DFT results

DD-PBE0 on HSE06 geometries gives Ga on Zr's site next to Ge on Zr's site in monoclinic ZrO2 [P21/c] (charge 0, spin 1/2, about C1 symmetry, nucleus: Zr with 7 O at 2.07 to 2.24 Å, 3.89 Å from the atom with the most spin) (remark: a lower, rearranged state exists; the isotropic part lacks core polarization) an axial hyperfine parameter b of ⁹¹Zr (defined by A∥ = a + 2b) of -1.20 MHz.